Formula & Case & Functional & Remark & Result \\
\hline
amorphous Al2O3 with 7.2 OH/nm² & reaction O-H* + HfCp2Me2 → O-Hf(C5H5)2Me* + CH4 (HfCp2Me2 = bis(cyclopentadienyl)dimethylhafnium), slab cell with a surface area of 1.11 nm² & r²SCAN+rVV10 & one patch of a glass that a learned potential made; the slab has a lower form & d_TS(H–C) of the bond formed in the reaction 1.49 Å; d_TS(Hf–O) of the bond formed in the reaction 2.15 Å; d_TS(O–H) of the bond cleaved in the reaction 1.14 Å; d_TS(Hf–C) of the bond cleaved in the reaction 2.63 Å; lower bound on ν_imag of the transition state 867 cm^-1; ZPE correction to E_TS (reference: separated reactants) 0.00 eV \\
amorphous SiO2 with 4.1 OH per nm² & reaction O-H* + O-GaMe2* → (O)2GaMe* + CH4 (later ligand exchange; following O-H* + GaMe3 → O-GaMe2* + CH4; the grafted Ga is bonded to one O and one OH of the surface), 1.45 nm² cell & r²SCAN+rVV10 & one patch of a glass that a learned potential made & d(H–C) at the TS (bond formed) 1.44 Å; TS bond length of the O–H bond that is cleaved 1.23 Å; TS bond length of the Ga–C bond that is cleaved 2.12 Å; lower bound on the magnitude of the imaginary frequency at the transition state 1298 cm^-1 \\
β-Si3N4(0001) with mixed NH2 (6.0 per nm²) and NH (6.0 per nm²) termination & reaction N-H* + MgCp2 → N-Mg(C5H5)* + CpH (first ligand exchange), lateral cell area of 1.50 nm² & r²SCAN+rVV10 & - & d(H–C) at the TS (bond formed) 1.26 Å; d(Mg–N) at the TS (bond formed) 2.03 Å; TS bond length of the N–H bond that is cleaved 1.62 Å; length of the shortest of 5 scissile Mg–C bonds in the TS geometry 2.51 Å; length of the longest of 5 scissile Mg–C bonds in the TS geometry 3.05 Å; lower bound on the magnitude of the imaginary frequency at the transition state 515 cm^-1 \\
amorphous HfO2 with 6.7 OH/nm² & reaction O-H* + AlEt3 → O-AlEt2* + C2H6 (first ligand exchange), lateral cell area of 1.19 nm² & r²SCAN+rVV10 & one patch of a glass that a learned potential made & d(H–C) at the TS (bond formed) 1.43 Å; d(Al–O) at the TS (bond formed) 2.89 Å; TS bond length of the O–H bond that is cleaved 1.21 Å; TS bond length of the Al–C bond that is cleaved 2.15 Å; lower bound on the magnitude of the imaginary frequency at the transition state 957 cm^-1 \\